Simulation summary

crystal & theory & remark & r(Hf–N) within the adsorbate [angstrom] \\
\hline
HfCp(NH) adsorbed on Hf/N-terminated HfN(100) & rev-vdW-DF2 & the program warned about an electronic state & 2.00 \\